First-principles data

MoOCl$_4$* → MoOCl$_3$* + Cl* on Mo(110) precovered with 5.3 Cl/nm², 1.12 nm² cell
functional: rev-vdW-DF2
remark: this method missed its lab check on clean surfaces' barriers; the layer rearranges into a higher form than its reference, and a lower one may exist
saddle-point energy with respect to the gaseous reactant: -4.23 eV